Formula & Space group & System & Functional & Result \\
\hline
RhSb3S8 & #166 & - & r2SCAN+rVV10 & density of states within about 0.4 eV of the Fermi level 0.401 states/eV per atom \\
GaCoRuTa & #216 & neutral Ru vacancy, supercell of 32 atoms & DFT-PBEsol & density of states within about 0.4 eV of the Fermi level 0.577 states/eV per atom; spin polarisation near the Fermi level 37.87 %; net spin moment of the cell 5.849 μB; largest spin moment on one atom 0.774 μB \\